DFT results

[RPBE] carbon at the Σ5 (310)[001] symmetric tilt grain boundary in fcc gold, area per solute atom of 0.54 nm² (remark: the same calculation in r2SCAN missed its lab check): ΔE_seg for the lowest-energy segregation site, bulk Au interstitial reference (negative = attractive) = -0.76 eV